## Tm-Pd-Pb compound Tm2Pd2Pb (P4/mbm)
r²SCAN results
remark: metallic, and in good metals electrons carry most of the heat
Wiedemann–Franz electronic thermal conductivity at room temperature: 30 W/(m·K)
ratio of bulk modulus to shear modulus: 2.94
longitudinal speed of sound: 3.44 km s⁻¹
shear wave velocity: 1.66 km s⁻¹
Debye-averaged speed of sound: 1.87 km s⁻¹
Debye temperature: 200 K
lower limit of lattice thermal conductivity: 0.49 W/(m·K)

## ordered Hf0.5Ti0.5Pd2Al (P-6m2)
r²SCAN results
remark: metallic, and in good metals electrons carry most of the heat
Wiedemann–Franz electronic thermal conductivity at room temperature: 24 W/(m·K)
ratio of bulk modulus to shear modulus: 3.31
longitudinal speed of sound: 5.06 km s⁻¹
shear wave velocity: 2.35 km s⁻¹
Debye-averaged speed of sound: 2.64 km s⁻¹
Debye temperature: 310 K
lower limit of lattice thermal conductivity: 0.84 W/(m·K)

## HfNbCS (P-6m2)
r²SCAN results
remark: metallic, and in good metals electrons carry most of the heat
Wiedemann–Franz electronic thermal conductivity at room temperature: 20 W/(m·K)
ratio of bulk modulus to shear modulus: 1.55
longitudinal speed of sound: 6.27 km s⁻¹
shear wave velocity: 3.69 km s⁻¹
Debye-averaged speed of sound: 4.09 km s⁻¹
Debye temperature: 502 K
lower limit of lattice thermal conductivity: 1.3 W/(m·K)

## Sr2IrPt3Al4 (P-4m2)
r²SCAN results
remark: metallic, and in good metals electrons carry most of the heat
Wiedemann–Franz electronic thermal conductivity at room temperature: 31 W/(m·K)
ratio of bulk modulus to shear modulus: 2.56
longitudinal speed of sound: 4.30 km s⁻¹
shear wave velocity: 2.18 km s⁻¹
Debye-averaged speed of sound: 2.45 km s⁻¹
Debye temperature: 271 K
lower limit of lattice thermal conductivity: 0.67 W/(m·K)

## YZn3Si (I4mm)
r²SCAN results
remark: metallic, and in good metals electrons carry most of the heat
Wiedemann–Franz electronic thermal conductivity at room temperature: 51 W/(m·K)
ratio of bulk modulus to shear modulus: 1.43
longitudinal speed of sound: 5.48 km s⁻¹
shear wave velocity: 3.30 km s⁻¹
Debye-averaged speed of sound: 3.65 km s⁻¹
Debye temperature: 421 K
lower limit of lattice thermal conductivity: 1.0 W/(m·K)

## MgHf4N5 (I4/m)
r²SCAN results
remark: metallic, and in good metals electrons carry most of the heat
Wiedemann–Franz electronic thermal conductivity at room temperature: 42 W/(m·K)
ratio of bulk modulus to shear modulus: 1.42
longitudinal speed of sound: 6.51 km s⁻¹
shear wave velocity: 3.92 km s⁻¹
Debye-averaged speed of sound: 4.34 km s⁻¹
Debye temperature: 575 K
lower limit of lattice thermal conductivity: 1.6 W/(m·K)

## LaNi2In2 (C2/m)
r²SCAN results
remark: metallic, and in good metals electrons carry most of the heat
Wiedemann–Franz electronic thermal conductivity at room temperature: 29 W/(m·K)
ratio of bulk modulus to shear modulus: 2.62
longitudinal speed of sound: 4.01 km s⁻¹
shear wave velocity: 2.01 km s⁻¹
Debye-averaged speed of sound: 2.26 km s⁻¹
Debye temperature: 246 K
lower limit of lattice thermal conductivity: 0.60 W/(m·K)

## Ta-Nb compound Ta4Nb5 (P-3m1)
r²SCAN results
remark: metallic, and in good metals electrons carry most of the heat
Wiedemann–Franz electronic thermal conductivity at room temperature: 31 W/(m·K)
ratio of bulk modulus to shear modulus: 3.89
longitudinal speed of sound: 4.56 km s⁻¹
shear wave velocity: 2.00 km s⁻¹
Debye-averaged speed of sound: 2.25 km s⁻¹
Debye temperature: 256 K
lower limit of lattice thermal conductivity: 0.69 W/(m·K)

## Y-Pt-Au compound Y2PtAu (Amm2)
r²SCAN results
remark: metallic, and in good metals electrons carry most of the heat
Wiedemann–Franz electronic thermal conductivity at room temperature: 37 W/(m·K)
ratio of bulk modulus to shear modulus: 3.34
longitudinal speed of sound: 3.69 km s⁻¹
shear wave velocity: 1.71 km s⁻¹
Debye-averaged speed of sound: 1.92 km s⁻¹
Debye temperature: 201 K
lower limit of lattice thermal conductivity: 0.49 W/(m·K)

## Y-Sc-Pd compound YSc3Pd4 (P4/mmm)
r²SCAN results
remark: metallic, and in good metals electrons carry most of the heat
Wiedemann–Franz electronic thermal conductivity at room temperature: 53 W/(m·K)
ratio of bulk modulus to shear modulus: 3.13
longitudinal speed of sound: 4.75 km s⁻¹
shear wave velocity: 2.25 km s⁻¹
Debye-averaged speed of sound: 2.53 km s⁻¹
Debye temperature: 284 K
lower limit of lattice thermal conductivity: 0.73 W/(m·K)

## SrMgIn2Al (I-4m2)
r²SCAN results
remark: metallic, and in good metals electrons carry most of the heat
Wiedemann–Franz electronic thermal conductivity at room temperature: 46 W/(m·K)
ratio of bulk modulus to shear modulus: 1.38
longitudinal speed of sound: 4.39 km s⁻¹
shear wave velocity: 2.67 km s⁻¹
Debye-averaged speed of sound: 2.94 km s⁻¹
Debye temperature: 295 K
lower limit of lattice thermal conductivity: 0.61 W/(m·K)

## SrRuIrSi2 (I-4m2)
r²SCAN results
remark: metallic, and in good metals electrons carry most of the heat
Wiedemann–Franz electronic thermal conductivity at room temperature: 34 W/(m·K)
ratio of bulk modulus to shear modulus: 1.25
longitudinal speed of sound: 5.04 km s⁻¹
shear wave velocity: 3.14 km s⁻¹
Debye-averaged speed of sound: 3.46 km s⁻¹
Debye temperature: 393 K
lower limit of lattice thermal conductivity: 0.91 W/(m·K)